formula & case & method & remark & result \\
\hline
amorphous In-Ga oxide (In:Ga = 3:1) & O atom (bonded to 2 In and 1 Ga; 3.08 Å from the defect) at an O vacancy holding two H (charge +2; as one H on metal and a hydroxyl; the missing O was bonded to 1 In and 2 Ga; nearest metals In at 1.8 Å, Ga at 1.8 Å, Ga at 2.7 Å, Ga at 2.9 Å and Ga at 3.5 Å) & LAK on r²SCAN geometries & such values missed their lab check; a learned potential made the glass & C_Q (e²qQ/h) of ¹⁷O -2.84 MHz \\
amorphous InGaZnO4 of low density (4.75 g/cm³) & O atom (bonded to 3 In; 3.14 Å from the defect) at an O vacancy (charge +2; the missing O was bonded to 2 In and 1 Zn; nearest metals In at 2.2 Å, Zn at 2.3 Å, In at 2.4 Å, Ga at 3.2 Å and In at 3.5 Å) & r2SCAN meta-GGA & such values missed their lab check; a learned potential made the glass; includes a lasting rearrangement of the glass & C_Q (e²qQ/h) of ¹⁷O 5.80 MHz; quadrupolar asymmetry 0.62 \\
amorphous In-Zn-O with In:Zn = 1:5 & O atom (bonded to 4 Zn; 3.00 Å from the defect) at an O vacancy holding one H (charge +1; as H on metal; the missing O was bonded to 1 In and 4 Zn; nearest metals Zn at 1.8 Å, Zn at 2.2 Å, In at 2.2 Å, Zn at 2.6 Å and Zn at 2.7 Å) & r2SCAN meta-GGA & such values missed their lab check; a learned potential made the glass & C_Q (e²qQ/h) of ¹⁷O 3.26 MHz; quadrupolar asymmetry 0.45 \\
amorphous Ga2O3 & O atom (bonded to 3 Ga; 3.42 Å from the defect) at an O vacancy holding one H (charge -1; as H on metal; the missing O was bonded to 3 Ga; nearest metals Ga at 1.1 Å, Ga at 1.6 Å, Ga at 2.5 Å, Ga at 3.1 Å and Ga at 3.4 Å) & r2SCAN meta-GGA & such values missed their lab check; a learned potential made the glass; metals trap two of the electrons, and in HSE06 such forms are almost never as stable as charge +1 & C_Q (e²qQ/h) of ¹⁷O 5.97 MHz; quadrupolar asymmetry 0.46 \\
amorphous In-Zn-O with In:Zn = 5:1 & O atom (bonded to 4 In; 3.20 Å from the defect) at interstitial H (charge +1; as a hydroxyl; nearest metals In at 2.5 Å, In at 2.7 Å, In at 2.8 Å, In at 2.8 Å and In at 2.9 Å) & HSE06 on r²SCAN geometries & such values missed their lab check; a learned potential made the glass & C_Q (e²qQ/h) of ¹⁷O -1.39 MHz \\
amorphous In-Ga-Zn oxide (In:Ga:Zn = 1:4:1) & O atom (bonded to 2 Ga and 1 Zn at 1.81 to 1.88 Å), defect-free, quenched sample 1 & r²SCAN with semicore states & such values missed their lab check; a learned potential made the glass & C_Q (e²qQ/h) of ¹⁷O 4.85 MHz \\
amorphous In2O3 & O atom (bonded to 4 In at 2.22 to 2.47 Å), defect-free, quenched sample 4 & LAK on r²SCAN geometries & such values missed their lab check; a learned potential made the glass & C_Q (e²qQ/h) of ¹⁷O -2.53 MHz \\
a-InGaZnO (In:Ga:Zn = 2:1:3) & O atom (bonded to 1 In, 1 Ga and 1 Zn; to 1 Ga and 2 Zn without the defect; 2.57 Å from the defect) at an O vacancy (charge +2; the missing O was bonded to 2 In, 1 Ga and 1 Zn; nearest metals In at 2.2 Å, Ga at 2.3 Å, In at 2.3 Å, Zn at 2.9 Å and Zn at 3.4 Å) & r2SCAN meta-GGA & such values missed their lab check; a learned potential made the glass; includes a lasting rearrangement of the glass & C_Q (e²qQ/h) of ¹⁷O 5.15 MHz; quadrupolar asymmetry 0.52 \\
amorphous In-Ga-Zn oxide (In:Ga:Zn = 4:2:3) & O atom (bonded to 2 In and 2 Zn; 3.07 Å from the defect) at interstitial H (charge -1; as H on metal; nearest metals In at 1.8 Å, In at 2.2 Å, Zn at 2.4 Å, In at 2.5 Å and In at 3.1 Å) & r2SCAN meta-GGA & such values missed their lab check; a learned potential made the glass; usually not the lowest form at this charge & C_Q (e²qQ/h) of ¹⁷O 3.08 MHz; quadrupolar asymmetry 0.76 \\
amorphous In-Ga-Zn oxide (In:Ga:Zn = 5:1:6) & O atom (bonded to 2 In and 2 Zn; 3.42 Å from the defect) at an O vacancy holding one H (charge -1; as H on metal; the missing O was bonded to 1 In, 1 Ga and 2 Zn; nearest metals Zn at 1.9 Å, Ga at 1.9 Å, In at 2.2 Å, Zn at 2.3 Å and Zn at 3.4 Å) & r2SCAN meta-GGA & such values missed their lab check; a learned potential made the glass; it may ionize in a larger cell; metals trap two of the electrons, and in HSE06 such forms are almost never as stable as charge +1 & C_Q (e²qQ/h) of ¹⁷O -2.64 MHz; quadrupolar asymmetry 0.79 \\
a-InGaZnO (In:Ga:Zn = 2:3:1) & O atom (bonded to 1 In and 2 Ga; 3.07 Å from the defect) at an O vacancy holding one H (charge -1; as H on metal; the missing O was bonded to 1 In, 2 Ga and 1 Zn; nearest metals Zn at 1.5 Å, Ga at 1.8 Å, Ga at 2.1 Å, Zn at 2.6 Å and In at 3.6 Å) & LAK on r²SCAN geometries & such values missed their lab check; a learned potential made the glass; metals trap two of the electrons, and in HSE06 such forms are almost never as stable as charge +1 & C_Q (e²qQ/h) of ¹⁷O 4.94 MHz \\
a-InGaZnO (In:Ga:Zn = 1:3:2) & O atom (bonded to 3 Ga at 1.86 to 1.99 Å), defect-free, quenched sample 3 & HSE06 on r²SCAN geometries & such values missed their lab check; a learned potential made the glass & C_Q (e²qQ/h) of ¹⁷O 4.82 MHz \\